DFT results

* CHFCl⁺ formation from gas-phase CHF2Cl (e⁻ + CHF2Cl → CHFCl⁺ + F + 2e⁻): PBE0-D3(BJ)//ωB97X-D3(BJ) thermochemical onset at 0 K 13.40 eV
* gas-phase ion-pair formation e⁻ + MoCp2(NH2) → MoCp2⁺ + NH2⁻ + e⁻: B2GP-PLYP-D3(BJ)//ωB97X-D3(BJ) (remark: not checked against measurements) thermochemical onset at 0 K 7.72 eV
* polar dissociation of an isolated MoSCl molecule to MoS⁺ and Cl⁻ by electron impact: CCSD(T)//ωB97X-D3(BJ) (remark: not checked against measurements; some of this molecule's thresholds have a large triples correction; spin-contaminated) thermochemical onset at 0 K 8.23 eV
* gas-phase ion-pair formation e⁻ + Mg(vinyl)Cl → MgCl⁻ + C2H3⁺ + e⁻: ωB97M-V//ωB97X-D3(BJ) (remark: not checked against measurements) thermochemical onset at 0 K 9.95 eV
* gas-phase electron-impact dissociative ionization NbF5(PH3) + e⁻ → F⁺ + NbF4(PH3) + 2e⁻: PBE0-D3(BJ)//ωB97X-D3(BJ) (remark: not checked against measurements) thermochemical onset at 0 K 22.60 eV
* the gas-phase dissociative electron attachment e⁻ + SiH(NMe2)2 → Si(NMe2)2 + H⁻: CCSD(T)//ωB97X-D3(BJ) (remark: not checked against measurements) thermochemical onset at 0 K 1.10 eV
* the gas-phase dissociative electron attachment e⁻ + ZnCl(NMe2) → Zn(NMe2) + Cl⁻: PBE0-D3(BJ)//ωB97X-D3(BJ) (remark: not checked against measurements) thermochemical onset at 0 K 1.01 eV
* the gas-phase dissociative ionization e⁻ + SbH2Ph → SbH2⁺ + Ph + 2 e⁻: PBE0-D3(BJ)//ωB97X-D3(BJ) (remark: not checked against measurements) thermochemical onset at 0 K 11.48 eV
* gas-phase DEA reaction SeF4 + e⁻ → SeF3 + F⁻: CCSD(T)//ωB97X-D3(BJ) (remark: not checked against measurements) thermochemical onset at 0 K 0.64 eV
* gas-phase electron-impact dissociative ionization SeOCl2 + e⁻ → O⁺ + SeCl2 + 2e⁻: ωB97M-V//ωB97X-D3(BJ) (remark: not checked against measurements) thermochemical onset at 0 K 17.32 eV
* the gas-phase dissociative ionization e⁻ + HiPr-amd → CH3CHNHC(CH3)NCH(CH3)2⁺ + CH3 + 2 e⁻, parent molecule: N,N'-diisopropylacetamidine: r2SCAN-D4//ωB97X-D3(BJ) thermochemical onset at 0 K 8.75 eV
* gas-phase electron-impact dissociative ionization IrCl(NH2) + e⁻ → Cl⁺ + Ir(NH2) + 2e⁻: CCSD(T)//ωB97X-D3(BJ) (remark: not checked against measurements; a ground state's spin is unsure; spin-contaminated) thermochemical onset at 0 K 16.80 eV
* gas-phase dissociative electron attachment e⁻ + Mo(CO)2(CNMe) → Mo(CO)2 + CNMe⁻ (as loosely held pieces), CNMe: methyl isocyanide: B2GP-PLYP-D3(BJ)//ωB97X-D3(BJ) (remark: not checked against measurements; a ground state's spin is unsure) thermochemical onset at 0 K 2.93 eV
* the gas-phase dissociative ionization e⁻ + Co(CO)2(NO)(NH3) → Co(CO)2(NH3) + NO⁺ + 2 e⁻: r2SCAN-D4//ωB97X-D3(BJ) (remark: not checked against measurements) thermochemical onset at 0 K 12.15 eV
* the gas-phase dissociative ionization e⁻ + MoO2S → MoO2⁺ + S + 2 e⁻: r2SCAN-D4//ωB97X-D3(BJ) (remark: not checked against measurements) thermochemical onset at 0 K 13.03 eV
* the gas-phase dissociative electron attachment e⁻ + PdF3 → PdF2⁻ + F: B2GP-PLYP-D3(BJ)//ωB97X-D3(BJ) (remark: not checked against measurements) thermochemical onset at 0 K -1.72 eV